First-principles data

We ran r2SCAN+rVV10 on amorphous Si39Te61 (remark: a learned potential made the glass) and found that its harmonic vibrational heat capacity per unit mass at 100 K is 0.176 J/g·K, its harmonic vibrational heat capacity per unit mass at 150 K is 0.212 J/g·K, its harmonic vibrational heat capacity per unit mass at 200 K is 0.234 J/g·K, its harmonic vibrational heat capacity per unit mass at 250 K is 0.248 J/g·K, its harmonic vibrational heat capacity per unit mass at 300 K is 0.256 J/g·K and its harmonic vibrational heat capacity per unit mass at 400 K is 0.266 J/g·K. When amorphous Sb5Se95 is calculated with r2SCAN meta-GGA (remark: a learned potential made the glass), the ε(0) is 9.170. We ran r2SCAN+rVV10 on amorphous silicon aluminum oxynitride (Al/(Si+Al) = 0.46, N/(N+O) = 0.45) (remark: a learned potential made the glass) and found that its mass density is 2.950 g cm⁻³, its Young modulus is 170.236 GPa, its ⟨CN_cation⟩ is 4.115, its bond length (mean) is 1.762 angstrom and its ΔE_form is -2.150 eV/atom. When a-Y0.45Ta0.24Ti0.22Sc0.09O1.85 is calculated with r2SCAN+rVV10 (remark: a learned potential made the glass; this method failed its lab check; its conductivities tend to be low), the AF thermal conductivity at 600 K is 1.03 W/mK. When amorphous Al74Sr26 oxide is calculated with r2SCAN meta-GGA (remark: a learned potential made the glass), the ε(0) is 9.641. We ran HSE06 hybrid DFT on a nitrogen interstitial defect (N_i) in a-O-Te (33.3 at.% Te, balance O) (mean of the individual site values) (remark: this method missed its lab check; a learned potential made the glass; only 2 of 6 sites gave a value) and found that its vertical transition level (-3 → -2) relative to the valence band maximum is 0.26 eV and its Ec − E_vert(-3→-2) is 3.65 eV. When a-Si0.5B0.3P0.2O1.95 is calculated with r2SCAN+rVV10 (remark: a learned potential made the glass), the optical dielectric constant is 2.22 and the static permittivity εs is 4.11. When amorphous silicon-carbon-hydrogen (14 at.% Si, 65 at.% C and 21 at.% H, 1.864 g/cc) is calculated with r2SCAN+rVV10 (remark: a learned potential made the glass), the harmonic vibrational heat capacity per unit mass at 500 K is 1.30 J/g·K and the harmonic vibrational heat capacity per unit mass at 600 K is 1.44 J/g·K.